DFT results

Formula; Symmetry; Functional; Remark; Result
Sr2NiI6; C2/m; DFT-r2SCAN; -; "hole effective mass (harmonic mean over directions) 1.162 m₀; maximum local spin moment 1.487 μ_B"
LuInW2O8; P-3m1; v2-sregTM; doubtful; hole effective mass (harmonic mean over directions) 1.941 m₀
BInLi2S4; I-4, tetragonal; DFT-r2SCAN; doubtful; hole effective mass (harmonic mean over directions) 0.730 m₀
Cd3Mg2S2Se4Zn; P1, triclinic; r2SCAN+SOC; -; hole effective mass (harmonic mean over directions) 0.486 m₀
rubidium sodium zinc antimonide (RbNaZn2Sb2); P-3m1, trigonal; GAM; -; "hole effective mass (harmonic mean over directions) 0.061 m₀; VRH shear modulus G 14.53 GPa; E_Hill 35.67 GPa; C11 68.31 GPa; C12 17.83 GPa"
potassium lithium tin selenide (K2Li2SnSe4); C2/m, monoclinic; SOGGA; doubtful; hole effective mass (harmonic mean over directions) 0.530 m₀
BiPSb2Se4Te2; Cm, monoclinic; r2SCAN+rVV10; doubtful; hole effective mass (harmonic mean over directions) 0.351 m₀
HfO8SiTi2; Cmm2, orthorhombic; HLE17; -; hole effective mass (harmonic mean over directions) 2.549 m₀
Mg3SnSe4; I-42m; DFT-r2SCAN; -; hole effective mass (harmonic mean over directions) 0.744 m₀
YInO3 (yttrium indium oxide); Cm, monoclinic; DFT (LDA); doubtful; hole effective mass (harmonic mean over directions) 3.943 m₀
calcium magnesium phosphide (CaMg5P4); P-3m1, trigonal; DFT-r2SCAN; -; hole effective mass (harmonic mean over directions) 0.362 m₀
ordered AlP0.75As0.25; Pmm2, orthorhombic; AK13; doubtful; hole effective mass (harmonic mean over directions) 0.476 m₀
Au3NbS3Te; R3m, rhombohedral; DFT (LDA); -; hole effective mass (harmonic mean over directions) 0.467 m₀
lead cadmium selenide (PbCdSe2); R-3m, rhombohedral; DFT-r2SCAN; -; hole effective mass (harmonic mean over directions) 0.489 m₀
NaRa2O6Cl; Fm-3m; DFT-HSE06; doubtful; hole effective mass (harmonic mean over directions) 3.396 m₀
ClIO2PbSrZn; Cm, monoclinic; DFT-r2SCAN; -; hole effective mass (harmonic mean over directions) 0.896 m₀
CaZnO2; P3121; r2SCAN+D3(BJ); -; hole effective mass (harmonic mean over directions) 3.718 m₀
AsBe4Na4P3; I4mm, tetragonal; DFT-PBEsol; -; "hole effective mass (harmonic mean over directions) 0.339 m₀; VRH shear modulus G 36.49 GPa; E_Hill 88.43 GPa; highest Gamma-point phonon wavenumber of the calculated cell 580.1 cm⁻¹; ΔH_mix relative to NaBeP (P4/nmm) and NaBeAs (P4/nmm) 1.755 meV/atom; ν_VRH 0.212"
CdMg3Se3Te; R3m, rhombohedral; mTASK; doubtful; hole effective mass (harmonic mean over directions) 0.579 m₀
Sr2PbO4; I4/mmm; DFT-PBEsol; -; hole effective mass (harmonic mean over directions) 1.428 m₀
cadmium mercury zinc sulfide (Cd2Hg2ZnS5); I-4m2, tetragonal; r2SCAN+rVV10; -; hole effective mass (harmonic mean over directions) 0.246 m₀
MgHgS2; P-4m2; LDA (VWN); -; hole effective mass (harmonic mean over directions) 0.315 m₀
yttrium scandium oxide (YSc3O8); Cm, monoclinic; TM; doubtful; hole effective mass (harmonic mean over directions) 2.674 m₀
OSe3Sr4; R-3m, rhombohedral; DFT-PBEsol; -; "hole effective mass (harmonic mean over directions) 0.457 m₀; VRH shear modulus G 24.56 GPa; E_Hill 63.55 GPa; C11 73.88 GPa; C12 44.93 GPa"
Cd2SnSe4; I-42m; DFT-r2SCAN; -; hole effective mass (harmonic mean over directions) 0.415 m₀
Sr2IrH5; I4mm; PBEsol+D3(BJ); -; "hole effective mass (harmonic mean over directions) 1.157 m₀; VRH shear modulus G 31.63 GPa; E_Hill 78.54 GPa; C11 84.84 GPa; C12 35.90 GPa"
sodium lead bromide (Na2PbBr4); Cmmm, orthorhombic; MS1; doubtful; hole effective mass (harmonic mean over directions) 1.497 m₀
Na2ZrO3 (sodium zirconate); Cmmm, orthorhombic; MVS; doubtful; hole effective mass (harmonic mean over directions) 1.399 m₀
Sc2In3YN6; C2/m; DFT-r2SCAN; doubtful; hole effective mass (harmonic mean over directions) 0.438 m₀
Be4OTe3; P-43m, cubic; rMGGAC; -; hole effective mass (harmonic mean over directions) 0.380 m₀
Br3Ca4ClO4; Cm, monoclinic; HSE06+D3(BJ); -; "hole effective mass (harmonic mean over directions) 1.132 m₀; highest Gamma-point phonon wavenumber of the calculated cell 960.2 cm⁻¹; ΔH_mix relative to CaOCl (C2/m) and CaOBr (C2/m) 1.044 meV/atom"
indium gallium aluminum oxide (InGaAl2O6); R3m, rhombohedral; N12; doubtful; hole effective mass (harmonic mean over directions) 1.882 m₀